DFT results

C (Fd-3m), O on C's site next to a vacancy of C, charge +1, spin 1/2, about Cs symmetry, nucleus: C with 4 C at 1.54 to 1.56 Å, 2.43 Å from the atom with the most spin, mean of 2 alike / DD-PBE0 on HSE06 geometries (remark: may be spin-contaminated) / ¹³C Fermi contact term a 26.9 MHz / ¹³C anisotropic hyperfine parameter b (A∥ = a + 2b) 4.35 MHz / spin density integrated over the atom's Voronoi cell 0.033 electrons
4H-SiC (P63mc), Be on Si's site next to vanadium (V, which isn't a vacancy) on Si's site, 4H polytype, charge -2, spin 1/2, on the hexagonal site of Si and the quasi-cubic site of Si, about Cs symmetry, nucleus: C with 2 Si at 1.83 Å, 1 V at 1.85 Å and 1 Be at 1.96 Å, 1.85 Å from the atom with the most spin / PBEsol on HSE06 geometries / ¹³C Fermi contact term a -17.5 MHz / ¹³C anisotropic hyperfine parameter b (A∥ = a + 2b) -2.36 MHz / spin density integrated over the atom's Voronoi cell -0.040 electrons